Simulation summary

[rev-vdW-DF2//r2SCAN+rVV10] native oxide of molybdenum, modeled as amorphous MoO₃ with 4.1 OH per nm², bis(cyclopentadienyl)ruthenium adsorbed, supercell area of 1.46 nm² (remark: not checked against measurements; a structure isn't fully relaxed; an electron probably moves on adsorption; one patch of a glass that a learned potential made; the adsorbed molecule is an ion): molecular adsorption energy, E(surface + molecule) − E(surface) − E(molecule) = -0.86 eV